DFT results

compound  space group  system  experimental value  method  bulk modulus [GPa]
CsI  No. 194  at 1 gigapascals  CsI (phase not stated) at ambient pressure: bulk modulus 12.6 GPa (298 K, adiabatic, from single-crystal elastic constants, ultrasonic)  PBE+D4  14
TaHf2WO8  Cmm2  -  -  SevenNet-l3i5 (machine-learned potential)  211